When Ag3 S4 Tl1 Zr1 [P-43m] (+1% biaxial strain in the (001) plane, other dimensions held) is calculated with HSE06, the calculated bandgap energy is 2.86 eV.